ZrNH (space group #216)
functional: hybrid DFT (HSE06)
remark: or more
least vertical distance from the holes' band to the next, near its edge, in HSE06: 3.00 eV